First-principles data

formula, method, "Zr-L bond length in the reactant (L = leaving ligand, bound through Cl) [Å]", total Wiberg-Mayer bond order to the leaving ligand, relaxed stretching force constant of the bond being broken [N/m], "Q_Bader(L), L = leaving ligand, reactant geometry [e]", electronic dissociation energy to unrelaxed fragments [kJ/mol]
gas-phase reaction ZrCl2(OH)2 → ZrCl(OH)2 + Cl, PBE0-D3(BJ), 2.359, 0.94, 220, -0.66, 518